* NbTaSi2 in P4/mmm: PBEsol C13 48.48 GPa, C33 402.7 GPa, C44 29.06 GPa, Poisson's ratio from the Hill-averaged bulk and shear moduli 0.326, longitudinal wave speed cL in a polycrystal 5.552 km s⁻¹, vt (polycrystal) 2.822 km s⁻¹
* tungsten mononitride in P63mc: PBEsol C13 260.3 GPa, C33 696.2 GPa, C44 59.01 GPa, Poisson's ratio from the Hill-averaged bulk and shear moduli 0.394, longitudinal wave speed cL in a polycrystal 5.451 km s⁻¹, vt (polycrystal) 2.284 km s⁻¹
* Al3AsSb2 in P3m1: LDA C13 31.56 GPa, C33 121.6 GPa, C44 30.75 GPa
* Li4CaSe2I2 in P4/mmm: PBE+D3 C13 19.33 GPa, C33 36.66 GPa, C44 11.92 GPa, Poisson's ratio from the Hill-averaged bulk and shear moduli 0.303, longitudinal wave speed cL in a polycrystal 3.524 km s⁻¹, vt (polycrystal) 1.872 km s⁻¹
* gamma-TiAl in P4/mmm: PBEsol C13 91.68 GPa, C33 176.1 GPa, C44 120.8 GPa, Poisson's ratio from the Hill-averaged bulk and shear moduli 0.250, longitudinal wave speed cL in a polycrystal 7.417 km s⁻¹, vt (polycrystal) 4.280 km s⁻¹; vs measured: TiAl (γ, P4/mmm): Poisson's ratio = 0.238
* 1T-SSeTi: r2SCAN+D3(BJ) C13 11.83 GPa, C33 45.35 GPa, C44 14.33 GPa, Poisson's ratio from the Hill-averaged bulk and shear moduli 0.218
* Ge2SbScTe5 in P3m1: rVV10 C13 27.13 GPa, C33 66.02 GPa, C44 25.87 GPa
* wurtzite AlAs in P63mc: r2SCAN C13 35.08 GPa, C33 161.9 GPa, C44 36.06 GPa, Poisson's ratio from the Hill-averaged bulk and shear moduli 0.258, empirically estimated Vickers hardness 6.645 GPa, longitudinal wave speed cL in a polycrystal 6.042 km s⁻¹; vs measured: AlAs (F-43m): Poisson's ratio = 0.27, longitudinal speed of sound = 5.7 km/s (approximate, derived from GaAs/AlAs superlattice line frequencies with elastic model, along growth axis, Raman folded acoustic phonons); AlAs (sphalerite, F-43m): microindentation hardness = 500 kgf/mm²
* LiSb in P4/mmm: r2SCAN C13 12.23 GPa, C33 76.25 GPa, C44 4.02 GPa, Poisson's ratio from the Hill-averaged bulk and shear moduli 0.330, longitudinal wave speed cL in a polycrystal 3.647 km s⁻¹, vt (polycrystal) 1.837 km s⁻¹
* CdInAlO4 in R3m: LDA C13 134.8 GPa, C33 304.9 GPa, C44 19.24 GPa, Poisson's ratio from the Hill-averaged bulk and shear moduli 0.401, longitudinal wave speed cL in a polycrystal 5.905 km s⁻¹, vt (polycrystal) 2.402 km s⁻¹
* In4SSe3 in P3m1: PBE+D3(BJ) C13 12.98 GPa, C33 35.02 GPa, C44 10.47 GPa
* SrCu2S2 in I4/mmm: AM05 C13 51.61 GPa, C33 139.8 GPa, C44 21.59 GPa, Poisson's ratio from the Hill-averaged bulk and shear moduli 0.318, longitudinal wave speed cL in a polycrystal 4.782 km s⁻¹, vt (polycrystal) 2.471 km s⁻¹
* 2H-tungsten disulphide: r2SCAN+rVV10 C13 10.05 GPa, C33 48.82 GPa, C44 16.02 GPa, Poisson's ratio from the Hill-averaged bulk and shear moduli 0.211
* B2NP in P-6m2: PBE+D3(BJ) C13 0.92 GPa, C33 32.60 GPa, C44 10.81 GPa
* AlO6ScY2 in P4/mmm: PBEsol C13 91.12 GPa, C33 381.7 GPa, C44 91.11 GPa, Poisson's ratio from the Hill-averaged bulk and shear moduli 0.255, longitudinal wave speed cL in a polycrystal 8.165 km s⁻¹, vt (polycrystal) 4.683 km s⁻¹
* GeSi7 in I-42m: GFN1-xTB (tight binding) C13 59.87 GPa, C33 125.7 GPa, C44 55.26 GPa, Poisson's ratio from the Hill-averaged bulk and shear moduli 0.268, empirically estimated Vickers hardness 6.793 GPa, longitudinal wave speed cL in a polycrystal 7.520 km s⁻¹
* GaIn2Lu in P4/mmm: PW91 C13 46.39 GPa, C33 84.48 GPa, C44 27.00 GPa, Poisson's ratio from the Hill-averaged bulk and shear moduli 0.316, longitudinal wave speed cL in a polycrystal 3.257 km s⁻¹, vt (polycrystal) 1.690 km s⁻¹
* PbTi2SnO6 in P4mm: PBEsol C13 66.00 GPa, C33 47.01 GPa, C44 41.57 GPa, Poisson's ratio from the Hill-averaged bulk and shear moduli 0.268, longitudinal wave speed cL in a polycrystal 4.348 km s⁻¹, vt (polycrystal) 2.447 km s⁻¹
* MoS2Se2W in P-6m2: GFN1-xTB (tight binding) C13 11.92 GPa, C33 78.15 GPa, C44 9.30 GPa, Poisson's ratio from the Hill-averaged bulk and shear moduli 0.266
* Mg2TiSiO6 in R3: LDA C13 89.99 GPa, C33 302.0 GPa, C44 94.30 GPa, Poisson's ratio from the Hill-averaged bulk and shear moduli 0.266, longitudinal wave speed cL in a polycrystal 9.248 km s⁻¹, vt (polycrystal) 5.224 km s⁻¹
* hafnium germanate in P-421m: PBEsol C13 156.0 GPa, C33 477.4 GPa, C44 117.2 GPa, Poisson's ratio from the Hill-averaged bulk and shear moduli 0.279, longitudinal wave speed cL in a polycrystal 6.862 km s⁻¹, vt (polycrystal) 3.799 km s⁻¹
* AgZn in P4/mmm: LDA C13 127.3 GPa, C33 148.9 GPa, C44 69.30 GPa, Poisson's ratio from the Hill-averaged bulk and shear moduli 0.413
* NiPdSi2 in P4mm: PBEsol C13 135.5 GPa, C33 334.0 GPa, C44 101.2 GPa, Poisson's ratio from the Hill-averaged bulk and shear moduli 0.389
* BiGa2LaO6 in R3: BLYP C13 43.56 GPa, C33 146.2 GPa, C44 46.57 GPa, Poisson's ratio from the Hill-averaged bulk and shear moduli 0.276, longitudinal wave speed cL in a polycrystal 4.861 km s⁻¹, vt (polycrystal) 2.705 km s⁻¹
* ZnSiN2 in R3m: LDA C13 105.4 GPa, C33 395.2 GPa, C44 82.35 GPa, Poisson's ratio from the Hill-averaged bulk and shear moduli 0.287, longitudinal wave speed cL in a polycrystal 8.191 km s⁻¹, vt (polycrystal) 4.474 km s⁻¹
* Al4SSe3 in P3m1: PBE+D3(BJ) C13 9.47 GPa, C33 36.90 GPa, C44 8.40 GPa, Poisson's ratio from the Hill-averaged bulk and shear moduli 0.252
* tantalum monocarbide in P-6m2, on the lattice of MoC: PBE C13 218.0 GPa, C33 982.0 GPa, C44 114.0 GPa, Poisson's ratio from the Hill-averaged bulk and shear moduli 0.314, longitudinal wave speed cL in a polycrystal 6.596 km s⁻¹, vt (polycrystal) 3.436 km s⁻¹; vs measured: unstrained TaC (Fm-3m): Poisson's ratio = 0.24 (298 K)
* CGaLi in P63/mmc: PBE C13 10.53 GPa, C44 24.44 GPa, Poisson's ratio from the Hill-averaged bulk and shear moduli 0.262, longitudinal wave speed cL in a polycrystal 5.775 km s⁻¹, vt (polycrystal) 3.278 km s⁻¹, θD from elastic constants 466.5 K
* Ca3SeTe2 in P-6m2: PBEsol C13 23.94 GPa, C33 92.23 GPa, C44 25.05 GPa
* InN2Y in P4/nmm: PBE C13 110.0 GPa, C33 280.6 GPa, C44 112.5 GPa, Poisson's ratio from the Hill-averaged bulk and shear moduli 0.237, longitudinal wave speed cL in a polycrystal 6.433 km s⁻¹, vt (polycrystal) 3.777 km s⁻¹
* WRu2Co in P4/mmm: PBE C13 240.2 GPa, C33 432.4 GPa, C44 214.2 GPa, Poisson's ratio from the Hill-averaged bulk and shear moduli 0.272, longitudinal wave speed cL in a polycrystal 6.123 km s⁻¹, vt (polycrystal) 3.429 km s⁻¹
* Cd5MgS3Se3 in P3m1: r2SCAN C13 38.78 GPa, C33 88.40 GPa, C44 14.14 GPa, Poisson's ratio from the Hill-averaged bulk and shear moduli 0.364, longitudinal wave speed cL in a polycrystal 4.021 km s⁻¹, vt (polycrystal) 1.858 km s⁻¹